Within MGGAC, NiMoF6 [R-3] (remark: doubtful) is found to have an electron effective mass of 8.00 m_e.
Within rVV10, In2BaCl2Br2 [C2/m] is found to have a hole effective mass (harmonic mean over directions) of 1.155 m_e, a shear modulus (VRH average) of 4.63 GPa, an isotropic Young's modulus in the Voigt–Reuss–Hill (VRH) scheme of 12.68 GPa, a νH of 0.370 and a vL (polycrystal) of 2.397 km/s.
Cu2ZnSiS3Se [Cm] was studied in WC (remark: doubtful: it includes the strain energy of another functional's geometry), where its formation energy equals -0.53 eV per atom.
Within r2SCAN+D3(BJ), beta-molybdenum digermanide ([001] axis strained uniaxially by -0.8%) is found to have a mean density of states in a window of roughly ±0.2 eV centred on EF of 0.129 states/eV per atom, a strain energy Es of 1.101 meV atom⁻¹ and a σ_uniaxial (tensile > 0) of -3.065 GPa.